Simulation summary

Within hybrid DFT (HSE06), lanthanum phosphate (LaPO4) (#88) is found to have a mean electron effective mass of 1.69 electron masses.
NaClF6 (#148) was studied in DFT (PBEsol) (remark: without LO-TO splitting), where its highest zone-center phonon frequency equals 587 cm⁻¹.
Sc2NbZn (#123) was studied in hybrid DFT (HSE06), where its elastic Debye temperature equals 404.6 K.
BaSi2 (P4332) (+1% uniaxial strain along [001]) was studied in SevenNet-l3i5 (machine-learned potential), where its energy relative to the unstrained cell equals 0.168 meV/atom and its uniaxial stress, positive in tension equals 0.212 GPa.
Within DFT (PBEsol), In2Al2NSb3 (#25) (remark: without LO-TO splitting) is found to have a highest zone-center phonon frequency of 364 cm⁻¹.
Within DFT (PBEsol), Mg3Hf4Zr2 (#2) (pressurized to 2 GPa) is found to have a lowest optical phonon at the zone centre (negative if imaginary) of 79.49 cm⁻¹.
FrRbCuAgTe2 (#12) was studied in hybrid DFT (HSE06), where its volume equals 35 Å³ per atom.
Within SG4, InGaSSe (P63mc) is found to have a mean electron effective mass of 0.16 electron masses.
GeSi2 (I41/amd) (+1.6% biaxial strain in the (001) plane) was studied in DFT (PBEsol), where its volume equals 21 Å³ per atom.
zinc metatitanate (ZnTiO3) (#2) was studied in r2SCAN+D3(BJ), where its lowest optical phonon at the zone centre (negative if imaginary) equals 94.48 cm⁻¹, its mean electronic relative permittivity equals 3.776 and its long-wavelength refractive index (mean over directions) equals 1.943.
Within PET-OMat-S (machine-learned potential), SnAu2InSb2 (P-4m2) is found to have a lowest optical phonon at the zone centre (negative if imaginary) of 33.07 cm⁻¹.
ordered Cd0.2Zn0.8S0.6Te0.4 (#160) ((11-20)-plane biaxial strain: +0.75%) was studied in hybrid DFT (HSE06), where its lattice constant a equals 4.125 Å, its lattice constant c equals 50.81 Å, its density equals 4.860 g/cm³, its mean distance to the nearest neighbour equals 2.429 Å, its shortest distance from Zn to its first shell of neighbours equals 2.338 Å and its longest distance from Zn to its first shell of neighbours equals 2.667 Å.
HfTi3Zn2 (P-3m1) was studied in MACE-MPA-0 (machine-learned potential), where its shear modulus (Hill average) equals 60.00 GPa, its Young's modulus (Hill average) equals 153.0 GPa, its elastic constant C11 equals 206.4 GPa, its elastic constant C12 equals 86.04 GPa, its elastic constant C13 equals 62.91 GPa and its elastic constant C33 equals 189.3 GPa.
ZnBiI (#63) was studied in r2SCAN+D3(BJ), where its lattice constant a equals 4.769 Å, its lattice constant b equals 21.06 Å, its lattice constant c equals 4.278 Å, its density equals 6.203 g/cm³ and its mean distance to the nearest neighbour equals 2.683 Å.
Ti6HfAl (#187) ((0001)-plane biaxial strain: -0.5%) was studied in hybrid DFT (HSE06), where its lowest optical phonon at the zone centre (negative if imaginary) equals -85.26 cm⁻¹.
K6F4BrCl (#12) was studied in r2SCAN+D3(BJ), where its calculated band gap equals 5.6 eV.